the zirconium tantalum nitride ZrTaN2 (space group P-6m2) was studied in PET-OMAD-S (machine-learned potential), where its K0 equals 269 GPa.
Cd2SSe (space group P-4m2) was studied in PBEsol, where its K0 equals 57 GPa.